Calculated properties

Compound & Symmetry & Case & Functional & Result \\
\hline
Mg2SbAs3 & Cmc21 & at 2 GPa & DFT-HSE06 & calculated bandgap 1.19 eV \\
Ti6CdSn & Pmm2 & - & OFR2 & calculated bandgap 0.00 eV \\
CuN$_{2}$Ni$_{7}$ & P4/mmm, No. 123 & - & SevenNet-l3i5 (machine-learned potential) & minimum optical phonon frequency ω$_{min}$ at the Γ point (imaginary modes negative) -62.64 cm⁻¹ \\
MgPd$_{4}$Pt$_{4}$ & I4/mmm, No. 139 & - & DFT-r2SCAN & mean atomic volume 15.1 Å^3/atom \\